Calculated properties

Calculations on MgNi4As2 (space group P42/mnm) with HSE (remark: doubtful: it includes the strain energy of another functional's geometry) yield a ΔHf of -0.35 eV per atom.

Calculations on the (010) surface plane of FeNb2O6 (iron(II) niobate) (space group #12) (slab thickness = 3.7 Å) with HSE yield a net magnetic moment μ of 0.44 Bohr magnetons per atom.

Calculations on the (100) surface plane of ThIrSi3 (space group #107) (slab thickness = 4.2 Å) with HSE yield a calculated energy band gap of 0.00 eV. Measurements on bulk ThIrSi3 (tI10, I4mm) find a band gap of 0 eV (a metal, no gap).

Calculations on InAl2B2As5 (space group R3m) with HISS yield a calculated direct band gap of 0.387 eV and a mh* (harmonic average over directions) of 0.251 m₀.

Calculations on Pd25Ge9 (space group P-3) with PET-MAD-S 1.6 (machine-learned potential) yield a ΔHf of -0.46 eV per atom.

With BLYP, we obtain for a neutral Sn-on-Sc antisite in YScSn (space group P4/nmm) (24-atom cell, from the pure elements) (remark: doubtful: it includes the strain energy of another functional's geometry) an energy of formation of 0.45 eV.

With HSE, we obtain for a neutral As vacancy (site 2 of 3) in Ga3Al4As7 (space group #146) (28-atom supercell, elemental reference states) (remark: doubtful: it includes the strain energy of another functional's geometry) an energy of formation of 4.41 eV.

With r²SCAN, we obtain for a neutral As-on-In antisite defect (site 2 of 3) in In3AlN3As (space group #156) (periodic cell with 32 atoms) an avg. 1NN radial relaxation around the defect (+ outward, − inward) of -0.037 angstrom and a largest host-atom relaxation distance of 0.225 angstrom.

Calculations on ordered ZnSe0.2Te0.8 (space group #82) with GGA-PBEsol yield a ΔHf of -0.44 eV per atom.

With MS-B86bl, we obtain for the (10-10) surface plane of Mg4Au3As (space group #166) (slab thickness = 6.7 Å) (remark: doubtful: it includes the strain energy of another functional's geometry) a specific surface energy of 0.82 J m⁻².

With AM05, we obtain for a neutral W vacancy in HfWRuC (space group #187) (periodic cell with 32 atoms) a density of states within about 0.4 eV of the Fermi energy of 0.587 states/eV per atom.

Calculations on ScVSb (space group #62) with MACE-MPA-0 (machine-learned potential) yield a volume of 19.6 Å³ per atom.

With GGA-PBEsol, we obtain for Cs2AgIrCl6 (space group #225) (remark: without LO-TO splitting) a highest phonon wavenumber at q = 0 (without LO–TO splitting) of 325 cm⁻¹.

Calculations on a neutral O vacancy in Fr2MoOCl5 (space group #107) (periodic cell with 36 atoms) with r²SCAN yield an avg. 1NN radial relaxation around the defect (+ outward, − inward) of 0.448 angstrom and a largest host-atom relaxation distance of 0.448 angstrom.

With HSE, we obtain for substitutional As on the O site in NiAs-type barium oxide (space group #194) (1 in every 24 substituted) a length of lattice vector a of 3.832 angstrom, a lattice parameter c of 6.656 angstrom, an average distance from the dopant site to its 6 nearest neighbors of 3.075 angstrom and a per-atom volume change ΔV/V0 of 3.635 %.

With N12, we obtain for substitutional Fe on the Co site (site 2 of 3) in Co5Al4Ge (space group #123) (1 in every 20 substituted) a density of states within about 0.4 eV of the Fermi energy of 0.514 states/eV per atom, a spin polarization near EF of 8.63 %, a total spin magnetic moment of the cell of 4.359 Bohr magnetons and a maximum spin magnetic moment on a single atom of 0.512 Bohr magnetons.

Calculations on a neutral La vacancy in SrLaCoH6 (space group #216) (periodic cell with 36 atoms) with HSE (remark: doubtful) yield a total spin magnetic moment of the cell of 5 Bohr magnetons.

With BLYP, we obtain for neutral O in an interstitial position in In4Al3Sb7 (space group #8) (42-atom supercell, elemental reference states) (remark: doubtful: it includes the strain energy of another functional's geometry) an energy of formation of -2.12 eV.

Calculations on neutral N in an interstitial position in Rh2NiAl (space group #123) (32-atom supercell, elemental reference states) with GGA-PBEsol yield an energy of formation of 1.08 eV.

Calculations on the (11-20) surface of Ru3RhPt2 (space group P3m1) (8.1 Å film) with r²SCAN yield a work function φ of 4.80 eV.

Calculations on the (010) surface plane of ScMo5 (space group #65) (slab thickness = 9.6 Å) with r2SCAN+SOC yield a specific surface energy of 4.17 J m⁻².

Calculations on CsLiCdTe2 (space group I-4m2) with PET-OMat-S (machine-learned potential) yield a Voigt–Reuss–Hill shear modulus of 9.27 GPa, an E_Hill of 23.44 GPa, a second-order elastic constant C11 of 37.71 GPa, a second-order elastic constant C12 of 6.58 GPa, a second-order elastic constant C13 of 9.85 GPa and a second-order elastic constant C33 of 23.46 GPa.

Calculations on the (110) surface of CoAg2Al2 (space group I4mm) (14.6 Å film) with r2SCAN+rVV10 yield a net magnetic moment μ of 0.25 Bohr magnetons per atom.

With HSE, we obtain for the (100) surface plane of CsRbSb2S4 (space group #5) (slab thickness = 11.8 Å) a specific surface energy of 0.19 J m⁻².

With GGA-PBEsol, we obtain for a neutral Ta vacancy in TaNb3VN5 (space group #38) (periodic cell with 50 atoms) a density of states within about 0.4 eV of the Fermi energy of 0.237 states/eV per atom, a spin polarization near EF of 1.55 %, a total spin magnetic moment of the cell of 0.706 Bohr magnetons and a maximum spin magnetic moment on a single atom of 0.254 Bohr magnetons.

Calculations on substitutional Au on the Pd site (next to 10 Pd and 2 V) in VPd8 (space group #139) (1 in every 24 substituted) with MS-B86bl yield a density of states within about 0.4 eV of the Fermi energy of 1.000 states/eV per atom.

Calculations on Ta2Cr2MoFe (space group #12) with r²SCAN (remark: doubtful) yield a volume of 14.5 Å³ per atom.

Calculations on substitutional vanadium on the Nb site (site 1 of 2) in Nb5MoSn2 (space group #115) (20% V doping) with r2SCAN+D3(BJ)-ATM yield a density of states within about 0.4 eV of the Fermi energy of 0.975 states/eV per atom.

Calculations on a (010) film of Au3In5Sn (about 14 Å thick ({110} on the underlying cubic axes)) with GGA-PBEsol yield a work function φ of 4.26 eV.

Calculations on substitutional Pb on the Cr site in MgCr3VS8 (space group #160) (1 in every 6 substituted) with r²SCAN yield a substitutional energy of 2.35 eV.

With SevenNet-l3i5 (machine-learned potential), we obtain for Zr3As2 (space group #62) a ΔHf of -1.06 eV per atom.

With HSE06+D3, we obtain for a 2D form of YHSe2 (space group #11) (1-layer) a cleavage energy Ecl of 0.19 J m⁻².